| Crystal | System | Method | Remark | Result |
|---|---|---|---|---|
| gaseous AlCl(OH) | name: chloro(hydroxo)aluminium | ωB97M-V//ωB97X-D3(BJ) | - | energy change of the cation on relaxation from the neutral geometry -0.96 eV; change in anion energy upon geometry optimization from the neutral structure -0.50 eV |
| (30-31)[1-210] symmetrical tilt boundary in hexagonal close-packed ruthenium | - | r²SCAN | a lower structure may exist | minimum Ru–Ru separation 2.36 Å |
| a-InGaZnO (In:Ga:Zn = 1:4:1) | O atom (neighbours Ga at 1.83 Å (which has 4 O), Zn at 2.04 Å (4 O), In at 2.20 Å (6 O); 3.07 Å from the defect) at an O vacancy (charge +1; the missing O was bonded to 1 Ga and 2 Zn; nearest metals Ga at 1.8 Å, Zn at 2.0 Å, Zn at 2.3 Å, Ga at 3.2 Å and Ga at 3.5 Å) | LAK on r2SCAN geometries | a learned potential made the glass; this form is never the stable one in HSE06 | s-orbital spin population in the atom's PAW sphere 0.003 electrons; atomic p spin population (PAW sphere) 0.033 electrons |
| cyclo-CH2CH2CH2CH2CH2_ads at the Rh(111) surface | - | detailed balance with unit sticking on rev-vdW-DF2 | this method missed its lab check on binding energies | log10 of the desorption rate constant in s⁻¹ at 200 °C 9.3; log10 of the desorption rate constant in s⁻¹ at 300 °C 10.5; log10 of the desorption rate constant in s⁻¹ at 400 °C 11.3 |